Simulation summary

When wurtzite AlN, 180° domain wall, (31-40) wall plane (IDB* structure, kink-kink separation 3.5 cells, kink-mediated wall motion using the existing kinks, ε_biax = -4% (⊥ polar axis)) is calculated with LDA on r2SCAN+rVV10 geometries (remark: not checked against measurements), the wall energy is 356.3 mJ/m² and the barrier for the whole wall to move one step is 221.5 mJ/m².

We ran optB88-vdW//rev-vdW-DF2 on the CCH2CHCH(O)CHC* fragmentation step giving CHCH(O)CHC* + CH2C* on an Ru(0001) slab (remark: not checked against measurements) and found that its reaction energy (each species adsorbed separately) is 0.09 eV.

We ran r2SCAN+rVV10 on the reaction Ga(CH3)3* → Ga vacancy + Ga(CH3)3(g) at a top Ga atom (originally bonded to 5 F) on amorphous GaF3 (in-plane supercell area: 1.39 nm2) (remark: not checked against measurements; a state may be metastable; one site of one small amorphous model) and found that its desorption energy of the etch product is 1.99 eV.

When one hafnium atom on an unsupported 1H-WSe2 monolayer with a pair of selenium vacancies stacked directly above one another in the two faces (at its adsorption site) is calculated with r2SCAN+rVV10, the Bader charge of Hf is 1.21 e, the Hirshfeld moment of Hf is 0.00 μB, the net spin moment is 0 μB and the shortest Hf-W distance is 2.65 Å.

We ran r²SCAN on carbon on the oxygen site (CO) in c-indium oxide (charge +2, atom: O with 1 C at 1.28 Å and 2 In at 2.34 to 2.39 Å, 1.3 Å from the defect) and found that its Bader charge of O (ground state) is -1.27 e and its change in the Bader charge of O (from the perfect crystal) is 0.02 e.

We ran r2SCAN + Boltzmann transport with a constant mean free path on V3CAs (Cmcm) (r2SCAN structure, axes a < c < b) (remark: this method missed its lab check) and found that its apparent carrier density from the size of the mean Hall coefficient at 295 K is 4.23 ×10²² cm⁻³ and its Hall mobility at 295 K per nm of mean free path is 1.18 cm²/(V s).

When an antiparallel bilayer of MoSe2 on WSe2 in AbA BaB stacking (sites lettered from the bottom, anions in capitals, strained to a common lattice, in an applied vertical field D/ε0, positive upward, atoms held fixed, steps are vacuum above minus below, without the applied field's own drop) is calculated with LDA (remark: not checked against measurements), the electrostatic potential step at 2 V/nm is 2203.0 mV.

When one Ne atom on defective freestanding ML h-BN (single V_B) (at the transition state for permeation) is calculated with rev-vdW-DF2 on r2SCAN+rVV10 geometries, the net spin moment is 1 μB, the size of the largest atomic moment that opposes the main one (in its PAW sphere) is 0.61 μB and the size of the largest atomic moment (in its PAW sphere) is 0.62 μB.

When the reaction O-H* + BuCHCH2 → O-(BuCHCH2·H)* (BuCHCH2 = 1-hexene) on amorphous HfO2 with 6.7 OH/nm² (1.19 nm² periodic slab model) is calculated with ωB97M-V//r2SCAN+rVV10 (remark: not checked against measurements; includes a surface proton's move; one patch of a glass that a learned potential made), the reaction energy (from the separated reactants to the adsorbed products, with the surface annealed) is -0.61 eV.

When the gas-phase reaction cyclo[CH2CH2CH2CH2CH2] → cyclo[CH2CH2CH2CH2CH] + H is calculated with a collision-limit estimate on ωB97M(2)//PBE0-D3(BJ) with Lindemann falloff (remark: not checked against measurements), the log10 of an upper bound on the rate constant in s⁻¹ (300 °C, in 100 Pa of N2) is -18.9.

When the reaction CH3CH2C(O)CHCHCHCH* + O* → CH3CHC(O)CHCHCHCH* + OH* on Ir(111) is calculated with rev-vdW-DF2 (remark: this method missed its lab check; the barrier may be too low, as DFT didn't follow the whole path), the activation barrier from the separately adsorbed reactants is 0.85 eV.

We ran r2SCAN+rVV10 with PBEsol's Born charges and ε∞ on SrTiO3 in the perovskite structure with 1 Y and 1 F substituting for Ti and O, respectively, per 4 f.u. (stress-free P1 cell, most stable ordering found, pseudocubic frame with a ≤ b ≤ c, single-domain state at 0 K, strain held fixed) (remark: this method missed its lab check; the cell is polar, so this may be a frozen ferroelectric's response; omits the quantum motion that keeps real SrTiO3 non-polar) and found that its mean static permittivity is 59.8, its static permittivity along a is 116, its static permittivity along b is 36.2 and its static permittivity along c is 26.9.